{"compound": "Mg3Ni2IrIn3", "space_group": "P-62m", "method": "r²SCAN", "ε2 at 3 eV excluding the intraband (Drude) term": 18, "ε2 at 5 eV excluding the intraband (Drude) term": 6.2}
{"compound": "clathrate-II CsNa2Si17", "method": "r²SCAN", "ε2 at 3 eV excluding the intraband (Drude) term": 8.5, "ε2 at 5 eV excluding the intraband (Drude) term": 14}
{"compound": "LaMgPdAg", "space_group": "R3m", "method": "r²SCAN", "ε2 at 0.5 eV excluding the intraband (Drude) term": 46, "ε2 at 0.75 eV excluding the intraband (Drude) term": 29, "ε2 at 1 eV excluding the intraband (Drude) term": 24, "ε2 at 1.25 eV excluding the intraband (Drude) term": 22, "ε2 at 1.5 eV excluding the intraband (Drude) term": 17, "ε2 at 2 eV excluding the intraband (Drude) term": 9.9}
{"compound": "tetragonal CaCuSi", "space_group": "No. 109", "method": "r²SCAN", "ε2 at 3 eV excluding the intraband (Drude) term": 4.7, "ε2 at 5 eV excluding the intraband (Drude) term": 7.6}
{"compound": "TiPt9In2", "space_group": "P4/mmm", "method": "r²SCAN", "ε2 at 3 eV excluding the intraband (Drude) term": 18, "ε2 at 5 eV excluding the intraband (Drude) term": 6.1}
{"compound": "tetragonal GaP2Pd7", "space_group": "No. 139", "method": "r²SCAN", "ε2 at 3 eV excluding the intraband (Drude) term": 11, "ε2 at 5 eV excluding the intraband (Drude) term": 7.1}
{"compound": "tetragonal CoRuSi2Y2", "space_group": "No. 115", "method": "r²SCAN", "ε2 at 3 eV excluding the intraband (Drude) term": 8.5, "ε2 at 5 eV excluding the intraband (Drude) term": 8.6}
{"compound": "monoclinic AsSSc4Te2", "space_group": "No. 10", "method": "r²SCAN", "ε2 at 3 eV excluding the intraband (Drude) term": 6.7, "ε2 at 5 eV excluding the intraband (Drude) term": 8.1}
{"compound": "hexagonal Al3AuTi2", "space_group": "No. 194", "method": "r²SCAN", "ε2 at 3 eV excluding the intraband (Drude) term": 12, "ε2 at 5 eV excluding the intraband (Drude) term": 15}
{"compound": "ScNi5Al7", "space_group": "Imm2", "method": "r²SCAN", "ε2 at 0.5 eV excluding the intraband (Drude) term": 105, "ε2 at 0.75 eV excluding the intraband (Drude) term": 69, "ε2 at 1 eV excluding the intraband (Drude) term": 48, "ε2 at 1.25 eV excluding the intraband (Drude) term": 33, "ε2 at 1.5 eV excluding the intraband (Drude) term": 24, "ε2 at 2 eV excluding the intraband (Drude) term": 16}
{"compound": "Ba2PtAu3Ge4", "space_group": "P-4m2", "method": "r²SCAN", "ε2 at 3 eV excluding the intraband (Drude) term": 8.9, "ε2 at 5 eV excluding the intraband (Drude) term": 7.2}
{"compound": "monoclinic Mo2Pt6Rh", "space_group": "No. 12", "method": "r²SCAN", "ε2 at 3 eV excluding the intraband (Drude) term": 24, "ε2 at 5 eV excluding the intraband (Drude) term": 6.8}